Computed values

## SrRhGa intermetallic (P4/nmm)
r2SCAN meta-GGA results
real permittivity ε′ at 633 nm: -3.4
imaginary permittivity ε″ at 633 nm: 15

## Mg₂AgAu₉ intermetallic (P4/mmm)
r2SCAN meta-GGA results
unscreened plasma energy of the conduction electrons: 7.65 eV
lowest unscreened intraband plasma energy over electric-field directions: 7.49 eV
negative of the ratio of the real to the imaginary part of the permittivity at 633 nm: 2.8
solar absorptance of an opaque sample: 20 %
visible light transmittance of a 10 nm film: 49 %
width of the photon-energy range with hyperbolic dispersion: 0.00 eV

## La4 Ru1 S1 Se2 (P2/m)
r2SCAN+rVV10 results
Drude plasma frequency: 2.61 eV
square root of the mean-square Fermi velocity: 3.15 ×10⁵ m/s
ρλ: 24.5 ×10⁻¹⁶ Ω m²
ħω_p,min: 2.04 eV
highest plasma frequency ω_p in any direction: 3.09 eV
best-axis ρλ: 18.1 ×10⁻¹⁶ Ω m²

## WRh₆Sn intermetallic (P4/mmm)
r2SCAN meta-GGA results
interband imaginary permittivity ε″ at 0.5 eV: 51
interband imaginary permittivity ε″ at 0.75 eV: 37
interband imaginary permittivity ε″ at 1 eV: 51
interband imaginary permittivity ε″ at 1.25 eV: 58
interband imaginary permittivity ε″ at 1.5 eV: 54
interband imaginary permittivity ε″ at 2 eV: 43

## CaSc2Mg3 (P4/mmm)
r2SCAN meta-GGA results
average Bader charge of Ca: 1.19 e
average Bader charge of Sc: 0.85 e
average Bader charge of Mg: -0.96 e

## Ge1 O4 Pd1 (C2/m)
r2SCAN+rVV10 results
computed band gap: 1.83 eV

## Ti₆FeSn₂ intermetallic (P-62m)
r2SCAN meta-GGA results
average Bader charge of Ti: 0.96 e
average Bader charge of Fe: -2.37 e
average Bader charge of Sn: -1.68 e

## Hf1 N2 Np1 Te1 (P2₁/m)
r2SCAN meta-GGA results
electron effective mass: 8.30 mₑ